Within HSE06 on r2SCAN geometries, a Ga atom (bonded to 4 O at 1.84 to 1.92 Å) in amorphous In-Ga oxide (In:Ga = 2:1) (defect-free, quenched sample 2) (remark: such values missed their lab check; a learned potential made the glass) is found to have a ⁷¹Ga quadrupolar coupling constant C_Q of 14.1 MHz.
Ti_Si in diamond cubic Si (space group Fd3̄m, #227) was studied in HSE06 (remark: this method missed its lab check), where its only stable charge state q equals 0.00 e.
the gas-phase oxidative addition Rh(CH2CHCH2)(CO)2 + CH3CH2I → Rh(CH2CHCH2)(C2H5)I(CO)2 was studied in ωB97X-D3(BJ), where its entropy of activation at 298 K and 1 bar (singlet pathway, from separated reactants) equals -177.2 J/(mol K) and its ΔE_ZPE (singlet TS minus separated reactants) equals 0.4 kJ/mol.
The (Li_Zn + V_O) complex in monoclinic InGaZnO₄ (space group P2/m, #10) (with its cations ordered, in its lowest form at each charge) was studied in r2SCAN (remark: not checked against measurements), where its minimum principal component of the elastic dipole tensor, charge state -1, Fermi level at the valence band maximum (positive for expansion) equals -5.7 eV, its elastic dipole tensor, middle principal component, q = -1, EF at VBM, positive if the defect expands the lattice equals -4.5 eV and its maximum eigenvalue of the elastic dipole tensor Pij for q = -1 and EF = E_VBM (positive = expansive) equals -2.0 eV.
Within transition-state theory on rev-vdW-DF2//r2SCAN+rVV10, the reaction O-[C3H9Si]* + Ru(EtCp)(dmpd) → O-Ru(EtCp)* + [C3H9Si]dmpd (Ru(EtCp)(dmpd) = (2,4-dimethylpentadienyl)(ethylcyclopentadienyl)ruthenium) at a full inhibitor layer of (dimethylamino)trimethylsilane (bound by SiMe3(NMe2) + H* → SiC3H9* + C2H7N; 2.8 per nm²), less one molecule per cell, on amorphous SiO2 with 4.1 OH per nm² (1.45 nm² cell, gas at 10 Pa) (remark: not checked against measurements; a higher saddle may lie on the way; from a constrained structure, not a true saddle; one patch of a glass that a learned potential made; the slab has a lower form; with estimated vibrations) is found to have a log10 of the first-order rate constant for reaction of the adsorbed species, in s⁻¹, at 250 °C of -13.8.
The reaction ZrCl4 → ZrCl3* + Cl* at a full inhibitor layer of (dimethylamino)trimethylsilane (bound by SiMe3(NMe2) → SiC5H14N* + ½ H2; 2.0 per nm²) on bare W(110) (1.48 nm² cell) was studied in optB88-vdW//r2SCAN+rVV10 (remark: not checked against measurements; a higher saddle may lie on the way; an unconfirmed saddle; the inhibitors move aside, over an unknown barrier), where its transition-state energy relative to the separated reactants equals -1.32 eV and its barrier height measured from the adsorbed state equals 0.22 eV.
substitutional defect Br_Se in an unsupported InSe sheet one monolayer thick was studied in r2SCAN+rVV10 (remark: depends on the cell's size; a lower bound, as the guest's own compounds aren't counted; not checked against measurements), where its zero-charge defect formation energy, indium-rich growth conditions, solid Br as reference phase equals -0.10 eV and its zero-charge defect formation energy, selenium-rich growth conditions, solid Br as reference phase equals 1.10 eV.
The reaction aniline → NHPh* + H* (by N-H scission, opening one of the surface's Si-N bonds) on β-Si3N4(0001) with 6.0 Cl and 6.0 NH per nm² (1.50 nm² cell) was studied in ωB97M-V//r2SCAN+rVV10 (remark: r2SCAN+rVV10 missed its lab check on barriers; a higher saddle may lie on the way), where its barrier height measured from the adsorbed state equals 2.81 eV and its transition-state energy relative to the separated reactants equals 2.35 eV.
Nb at the Σ11 (332)[1-10] symmetric tilt grain boundary in bcc Mo (substituting for Mo 1.9 Å from the boundary plane, one solute atom per 0.93 nm²) was studied in r2SCAN (remark: this method missed its lab check), where its solute segregation energy, referenced to a substitutional site in bulk Mo (negative values favour segregation) equals 0.25 eV.
3C-SiC (F-43m) with Bi on 1.56% of the C sites (7.6×10²⁰ cm⁻³) (periodic array of neutral dopants, at the undoped r2SCAN lattice, no spin-orbit coupling) was studied in r2SCAN (remark: not checked against measurements), where its shift with doping of the lowest-lying state of the split conduction band minimum (CBM) equals -0.378 eV, its lowest-sublevel spectral weight of the split conduction band minimum (CBM) equals 31 %, its shift of the second-lowest split CBM level upon doping equals 0.056 eV and its unfolding weight of the second CBM sublevel in order of increasing energy equals 65 %.
Within ωB97M-V/SMD//B3LYP-D4 with no outer waters, aqueous [Co(OH)(H2O)5]²⁺ (octahedral, singlet) is found to have a highest occupied MO energy of -10.790 eV, an E(LUMO) (may correspond to a diffuse state) of -0.788 eV, a continuum solvation energy of -979.6 kJ/mol and a magnitude of the dipole moment with the center of mass as origin of 3.66 D.
Within HSE06 (relaxed in HSE06), H_i in a-In-Ga-Zn-O (In:Ga:Zn = 3:1:2) (168-atom sample no. 2) (remark: a learned potential made the glass; not checked against measurements; the RPA puts such levels lower in energy) is found to have a +1/-1 charge-state transition level measured downward from the CBM (each charge at its preferred site, non-hydride configurations excluded at -1) of -0.99 eV and an energy of the conduction band minimum relative to the (+1/-1) transition level, between each charge state's most favourable site of -0.80 eV.
single Y atom on free-standing monolayer 1H-WS₂ with a single W vacancy was studied in RPBE on r2SCAN+rVV10 geometries (remark: the same calculation in r2SCAN+rVV10 missed its lab check), where its adsorption energy at the most stable site, relative to the isolated atom (positive = bound) equals 8.86 eV, its energy of the transition state for crossing the sheet, with the free atom as zero equals -5.48 eV, its energy relative to an adatom on the pristine sheet at its deepest site equals -7.63 eV and its energy of the penetration transition state referenced to the adatom on the pristine sheet equals -4.25 eV.
Within rev-vdW-DF2//r2SCAN+rVV10, the ligand transfer F* + BCl3 → Cl* + BFCl2, which hands Cl to a top Hf atom (originally bonded to 5 F and 3 O; already with 1 Cl in place of as many F) on fluorinated monoclinic HfO2(-111), with 18.3 F per nm² (1.31 nm² cell) (remark: not checked against measurements; a surface atom is also pulled from its site; the starting surface has a lower form; the surface is metastable, as it has a lower form) is found to have a ΔE_rxn (separated reactants → separated products) of 0.02 eV, a reaction energy from the separated reactants to the adsorbed products, before desorption of -0.34 eV and a desorption energy of the volatile product of 0.37 eV.
The reaction OH* + ethanedithiol → C2H5S2* + H2O (ethanedithiol = 1,2-ethanedithiol) on amorphous Al2O3 with 7.2 OH per nm² (1.11 nm² cell) was studied in optB88-vdW//r2SCAN+rVV10 (remark: r2SCAN+rVV10 missed its lab check on barriers; one patch of a glass that a learned potential made; the slab has a lower form), where its barrier height measured from the adsorbed state equals 0.58 eV and its transition-state energy relative to the separated reactants equals -0.53 eV.
the reaction Ru(dmpd)2(g) + 39 O3(g) → Ru(s) + 14 CO2(g) + 39 O2(g) + 11 H2O(g) (dmpd: 2,4-dimethylpentadienyl) was studied in CCSD(T) with measured sublimation enthalpies, where its reaction enthalpy at 298 K equals -144.54 eV.
Within ωB97M-V/C-PCM//B3LYP-D4, the aqueous cleavage of the Si-C bond of Si(OH)3-CH3 (a cluster model of a low-k organosilicate) by NH2O⁻ (3 further explicit waters, etchant at 1 mol/L, associative path) (remark: this method missed its lab check) is found to have a G_rel of the reactant complex (RC) at 25 °C, with the infinitely separated reactants set to zero of -21.8 kJ/mol, a ΔG‡(TS1) vs. separated reactants (Si–O formation, 25 °C) of 25.4 kJ/mol, a Gibbs energy of the addition intermediate at 25 °C measured from the isolated reactants of 14.1 kJ/mol, a ΔG‡(TS2) with respect to the separated reactants for Si–C scission with H transfer at 25 °C of 117.5 kJ/mol and a free energy of the product complex with respect to the isolated reactants at 25 °C of -98.4 kJ/mol.
CaSi2 (space group I41/amd) (r2SCAN structure) was studied in r2SCAN + Boltzmann transport with a constant relaxation time (remark: this method missed its lab check on Hall coefficients for a constant mean free path), where its ordinary Hall coefficient for B ∥ a and ωcτ ≪ 1 at 295 K (RH < 0 for electrons) equals 2.17 ×10⁻¹⁰ m³/C, its ordinary weak-field Hall coefficient at 295 K with the field along the c axis (negative for electron-like carriers) equals 1.90 ×10⁻¹⁰ m³/C and its direction-averaged ordinary low-field Hall coefficient RH at 295 K (negative for electrons) equals 2.08 ×10⁻¹⁰ m³/C.
Within rev-vdW-DF2, the reaction SiH3N(C(CH3)(NCH3))(CH3)* → Me-amd* + SiH3* on Cu(111) (Me-amd: N,N'-dimethylacetamidinate) (remark: it probably has a faster way to split) is found to have a r(N···Si) of the scissile bond in the transition structure of 2.47 Å, a magnitude of the TS imaginary frequency with the slab atoms held fixed of 244 cm-1, a q_Bader(ads) at the TS of -0.35 e and a zero-point energy contribution to the forward activation barrier of -0.03 eV.
Within optB88-vdW//rev-vdW-DF2, loss of one H atom from adsorbed AlH(CH₃)₂Cl to the surface, forming Al(CH₃)₂Cl* and H*, on Al-terminated RuAl(100) (remark: the same calculation in rev-vdW-DF2 missed its lab check) is found to have an energy barrier for the surface reaction from the adsorbed initial state of 0.66 eV.
P_Co in cubic CoSi₂ (space group Fm3̄m, #225) was studied in r2SCAN, where its relaxation volume V_rel calculated with a supercell of 192 lattice sites equals 6.5 Å3, its distance from the point-defect atom to the closest silicon atom equals 2.46 Å and its QTAIM charge of the P defect atom equals -1.66 e.
Within PBE0-D4//rev-vdW-DF2, solid W(C10H16Si)(CO)3 (C10H16Si has SMILES Cc1ccc([Si](C)(C)C)cc1) (molecular crystal, space group P21/c, 4 formula units per primitive cell, hypothetical packing copied from the Cr analogue) (remark: the same calculation in rev-vdW-DF2 missed its lab check on differences between like compounds) is found to have an electronic energy change on sublimation (no vibrational terms) of 117.6 kJ/mol, an enthalpy of sublimation at 298 K, estimated as the static sublimation energy minus 2RT of 112.6 kJ/mol and a static sublimation energy (D4 dispersion term only) of 110.2 kJ/mol.
Within r2SCAN with HSE06 band edges, La on Ge's site in GeSi3 (space group P-4m2) (an ordered alloy) (remark: a charge may not be stable; unreliable, as a larger cell changes the relaxation energy greatly; this method missed its lab check on levels) is found to have a mean phonon energy of the q → q + 1 hole-capture transition with q = -1 of 26 meV.
Within B2GP-PLYP-D3(BJ)//ωB97X-D3(BJ), the gas-phase ion-pair formation e⁻ + SiMe(NH2) → Si(NH2)⁺ + CH3⁻ + e⁻ (remark: not checked against measurements) is found to have a thermodynamic threshold (T = 0 K) of 9.86 eV.